zinc-blende GaP, neutral antisite Ga on the P sublattice (Ga$_\text{P}$), simulation box of 32 atoms
functional: r2SCAN+D3(BJ)
remark: doubtful: the moment doesn't fit the electron count, so bands are partly filled on this k-mesh
calculated widest DOS gap near the Fermi level E$_F$: 1.161 eV
calculated HOMO-LUMO energy gap ΔE$_{HL}$: 0.000 eV
measured: GaP (F-43m): band gap = 2.25 eV (p-type)